Calculated properties

ordered Zr₀.₅Ti₀.₅ [No. 26]; r²SCAN; imaginary part of the dielectric constant due to interband transitions at 3 eV: 15; imaginary part of the dielectric constant due to interband transitions at 5 eV: 7.8
La2 Pd2 Te1 [No. 127]; r2SCAN+rVV10; imaginary part of the dielectric constant due to interband transitions at 0.5 eV: 23; imaginary part of the dielectric constant due to interband transitions at 0.75 eV: 25; imaginary part of the dielectric constant due to interband transitions at 1 eV: 30; imaginary part of the dielectric constant due to interband transitions at 1.25 eV: 37; imaginary part of the dielectric constant due to interband transitions at 1.5 eV: 18; imaginary part of the dielectric constant due to interband transitions at 2 eV: 16
Pm1 Po1 [No. 225]; r2SCAN+rVV10; imaginary part of the dielectric constant due to interband transitions at 3 eV: 4.8; imaginary part of the dielectric constant due to interband transitions at 5 eV: 10
Ge6 Tm4 Zn5 [No. 36]; r²SCAN; imaginary part of the dielectric constant due to interband transitions at 3 eV: 22; imaginary part of the dielectric constant due to interband transitions at 5 eV: 9.1
Co1 S1 Te1 [No. 156]; r2SCAN+rVV10; imaginary part of the dielectric constant due to interband transitions at 3 eV: 11; imaginary part of the dielectric constant due to interband transitions at 5 eV: 5.6
Au4 Hf1 Sc1 [No. 123]; r²SCAN; imaginary part of the dielectric constant due to interband transitions at 0.5 eV: 10; imaginary part of the dielectric constant due to interband transitions at 0.75 eV: 12; imaginary part of the dielectric constant due to interband transitions at 1 eV: 16; imaginary part of the dielectric constant due to interband transitions at 1.25 eV: 18; imaginary part of the dielectric constant due to interband transitions at 1.5 eV: 16; imaginary part of the dielectric constant due to interband transitions at 2 eV: 19
Ag1 Ga1 Sr1 [No. 12]; r²SCAN; imaginary part of the dielectric constant due to interband transitions at 3 eV: 7.4; imaginary part of the dielectric constant due to interband transitions at 5 eV: 4.5
CaSc3Cu8 [P3m1]; r²SCAN; imaginary part of the dielectric constant due to interband transitions at 3 eV: 10; imaginary part of the dielectric constant due to interband transitions at 5 eV: 6.5
Au2 Sb1 [No. 63]; r²SCAN; imaginary part of the dielectric constant due to interband transitions at 3 eV: 8.2; imaginary part of the dielectric constant due to interband transitions at 5 eV: 4.1
As1 P1 Te2 Y4 [No. 10]; r2SCAN+rVV10; imaginary part of the dielectric constant due to interband transitions at 0.5 eV: 10; imaginary part of the dielectric constant due to interband transitions at 0.75 eV: 4.2; imaginary part of the dielectric constant due to interband transitions at 1 eV: 2.3; imaginary part of the dielectric constant due to interband transitions at 1.25 eV: 1.4; imaginary part of the dielectric constant due to interband transitions at 1.5 eV: 6.4; imaginary part of the dielectric constant due to interband transitions at 2 eV: 4.6
La2 P2 Pt1 [No. 194]; r²SCAN; imaginary part of the dielectric constant due to interband transitions at 3 eV: 8.9; imaginary part of the dielectric constant due to interband transitions at 5 eV: 8.1
N2 Sc1 Ti1 [No. 123]; r²SCAN; imaginary part of the dielectric constant due to interband transitions at 0.5 eV: 6.0; imaginary part of the dielectric constant due to interband transitions at 0.75 eV: 1.4; imaginary part of the dielectric constant due to interband transitions at 1 eV: 0.65; imaginary part of the dielectric constant due to interband transitions at 1.25 eV: 0.51; imaginary part of the dielectric constant due to interband transitions at 1.5 eV: 1.2; imaginary part of the dielectric constant due to interband transitions at 2 eV: 2.7
ScIn2Ga [P4/mmm]; r²SCAN; imaginary part of the dielectric constant due to interband transitions at 3 eV: 13; imaginary part of the dielectric constant due to interband transitions at 5 eV: 7.8
Ag1 Bi1 Sn2 Te4 [No. 10]; r2SCAN+rVV10; imaginary part of the dielectric constant due to interband transitions at 0.5 eV: 29; imaginary part of the dielectric constant due to interband transitions at 0.75 eV: 57; imaginary part of the dielectric constant due to interband transitions at 1 eV: 60; imaginary part of the dielectric constant due to interband transitions at 1.25 eV: 67; imaginary part of the dielectric constant due to interband transitions at 1.5 eV: 46; imaginary part of the dielectric constant due to interband transitions at 2 eV: 29
La3 Sn4 Zn4 [No. 12]; r²SCAN; imaginary part of the dielectric constant due to interband transitions at 3 eV: 19; imaginary part of the dielectric constant due to interband transitions at 5 eV: 8.1
In1 Ru4 Sb12 [No. 204]; r²SCAN; imaginary part of the dielectric constant due to interband transitions at 3 eV: 34; imaginary part of the dielectric constant due to interband transitions at 5 eV: 10
Bi1 P3 Se2 Y6 [No. 12]; r²SCAN; imaginary part of the dielectric constant due to interband transitions at 3 eV: 8.2; imaginary part of the dielectric constant due to interband transitions at 5 eV: 8.4
Cu2ZrIn [P63/mmc]; r²SCAN; imaginary part of the dielectric constant due to interband transitions at 3 eV: 17; imaginary part of the dielectric constant due to interband transitions at 5 eV: 11
CoPaON [P4/mmm]; r²SCAN; imaginary part of the dielectric constant due to interband transitions at 0.5 eV: 3.7; imaginary part of the dielectric constant due to interband transitions at 0.75 eV: 4.7; imaginary part of the dielectric constant due to interband transitions at 1 eV: 4.5; imaginary part of the dielectric constant due to interband transitions at 1.25 eV: 4.0; imaginary part of the dielectric constant due to interband transitions at 1.5 eV: 4.0; imaginary part of the dielectric constant due to interband transitions at 2 eV: 6.0
Al4 La2 Pd3 Pt1 [No. 115]; r²SCAN; imaginary part of the dielectric constant due to interband transitions at 3 eV: 5.2; imaginary part of the dielectric constant due to interband transitions at 5 eV: 6.5
Ga1 Hf1 Pt4 Zn2 [No. 123]; r²SCAN; imaginary part of the dielectric constant due to interband transitions at 0.5 eV: 24; imaginary part of the dielectric constant due to interband transitions at 0.75 eV: 22; imaginary part of the dielectric constant due to interband transitions at 1 eV: 26; imaginary part of the dielectric constant due to interband transitions at 1.25 eV: 18; imaginary part of the dielectric constant due to interband transitions at 1.5 eV: 17; imaginary part of the dielectric constant due to interband transitions at 2 eV: 17
Zr2TiNi2 [Immm]; r²SCAN; imaginary part of the dielectric constant due to interband transitions at 0.5 eV: 105; imaginary part of the dielectric constant due to interband transitions at 0.75 eV: 66; imaginary part of the dielectric constant due to interband transitions at 1 eV: 43; imaginary part of the dielectric constant due to interband transitions at 1.25 eV: 35; imaginary part of the dielectric constant due to interband transitions at 1.5 eV: 28; imaginary part of the dielectric constant due to interband transitions at 2 eV: 20
Ag5 Ru1 Y6 [No. 65]; r²SCAN; imaginary part of the dielectric constant due to interband transitions at 0.5 eV: 59; imaginary part of the dielectric constant due to interband transitions at 0.75 eV: 30; imaginary part of the dielectric constant due to interband transitions at 1 eV: 19; imaginary part of the dielectric constant due to interband transitions at 1.25 eV: 11; imaginary part of the dielectric constant due to interband transitions at 1.5 eV: 9.1; imaginary part of the dielectric constant due to interband transitions at 2 eV: 9.8
MnNi3 [Cmmm]; r²SCAN; imaginary part of the dielectric constant due to interband transitions at 0.5 eV: 30; imaginary part of the dielectric constant due to interband transitions at 0.75 eV: 29; imaginary part of the dielectric constant due to interband transitions at 1 eV: 30; imaginary part of the dielectric constant due to interband transitions at 1.25 eV: 25; imaginary part of the dielectric constant due to interband transitions at 1.5 eV: 23; imaginary part of the dielectric constant due to interband transitions at 2 eV: 18
FeRuPtGa [F-43m]; r²SCAN; imaginary part of the dielectric constant due to interband transitions at 3 eV: 19; imaginary part of the dielectric constant due to interband transitions at 5 eV: 8.3
La3 Mg7 Pd4 [No. 12]; r²SCAN; imaginary part of the dielectric constant due to interband transitions at 0.5 eV: 99; imaginary part of the dielectric constant due to interband transitions at 0.75 eV: 59; imaginary part of the dielectric constant due to interband transitions at 1 eV: 37; imaginary part of the dielectric constant due to interband transitions at 1.25 eV: 31; imaginary part of the dielectric constant due to interband transitions at 1.5 eV: 22; imaginary part of the dielectric constant due to interband transitions at 2 eV: 14
La4 Pd1 Te3 [No. 65]; r2SCAN+rVV10; imaginary part of the dielectric constant due to interband transitions at 0.5 eV: 37; imaginary part of the dielectric constant due to interband transitions at 0.75 eV: 23; imaginary part of the dielectric constant due to interband transitions at 1 eV: 13; imaginary part of the dielectric constant due to interband transitions at 1.25 eV: 10; imaginary part of the dielectric constant due to interband transitions at 1.5 eV: 9.1; imaginary part of the dielectric constant due to interband transitions at 2 eV: 4.0
Al1 B8 Nb2 V1 [No. 191]; r²SCAN; imaginary part of the dielectric constant due to interband transitions at 0.5 eV: 63; imaginary part of the dielectric constant due to interband transitions at 0.75 eV: 37; imaginary part of the dielectric constant due to interband transitions at 1 eV: 24; imaginary part of the dielectric constant due to interband transitions at 1.25 eV: 26; imaginary part of the dielectric constant due to interband transitions at 1.5 eV: 25; imaginary part of the dielectric constant due to interband transitions at 2 eV: 20
O7 Sc5 [No. 12]; r²SCAN; imaginary part of the dielectric constant due to interband transitions at 3 eV: 0.24; imaginary part of the dielectric constant due to interband transitions at 5 eV: 0.70
V2CrMn3 [P4/mmm]; r²SCAN; imaginary part of the dielectric constant due to interband transitions at 0.5 eV: 35; imaginary part of the dielectric constant due to interband transitions at 0.75 eV: 15; imaginary part of the dielectric constant due to interband transitions at 1 eV: 10; imaginary part of the dielectric constant due to interband transitions at 1.25 eV: 17; imaginary part of the dielectric constant due to interband transitions at 1.5 eV: 20; imaginary part of the dielectric constant due to interband transitions at 2 eV: 20
Cu1 Y1 Zn1 [No. 189]; r²SCAN; imaginary part of the dielectric constant due to interband transitions at 3 eV: 8.9; imaginary part of the dielectric constant due to interband transitions at 5 eV: 5.9
Sc1 W1 [No. 129]; r²SCAN; imaginary part of the dielectric constant due to interband transitions at 3 eV: 15; imaginary part of the dielectric constant due to interband transitions at 5 eV: 12